The nitrogen interstitial adjacent to a zirconium substitutional on hafnium (N_i–Zr_Hf) in monoclinic HfO2 in P2_1/c (charge state +3) was studied in r2SCAN meta-GGA, where its Bader charge of Hf (one atom 3.7 Å from the defect's centre) equals 2.65 e, its Bader charge of O (one atom 3.7 Å from the defect's centre) equals -1.28 e and its Bader charge of Hf (one atom 3.8 Å from the defect's centre) equals 2.64 e.

Within r2SCAN meta-GGA, Hf migration by the vacancy mechanism in TiSi2 in Cmcm (on Ti's site, paired with a vacancy of Ti, axes a < c < b) is found to have a Bader charge of Hf (in the lowest state) of 1.37 e, a magnetic moment of Hf (in the lowest state) of 0 μB, a relaxation volume (in the lowest state) of 0.8 Å³, a shortest Hf-Si distance (in the lowest state) of 2.62 Å and a shortest Hf-Ti distance (in the lowest state) of 3.30 Å.

The hydrogen interstitial adjacent to a hafnium substitutional on gallium (H_i–Hf_Ga) in β-Ga2O3 in C2/m (charge 0, on the Ga site with 6 O at 1.94 to 2.07 Å, atom: Hf with 1 H at 2.04 Å and 6 O at 2.04 to 2.26 Å, part of the defect) was studied in r2SCAN meta-GGA, where its Bader charge of Hf (ground state) equals 2.59 e.

A tantalum substitutional on hafnium adjacent to a gallium substitutional on hafnium (TaHf–GaHf) in HfZrO4 in Pc (ferroelectric orthorhombic phase with alternating (001) planes of Hf and Zr, q = 0) was studied in r2SCAN meta-GGA, where its Bader charge of Hf (one atom 5.5 Å from the defect's centre) equals 2.66 e.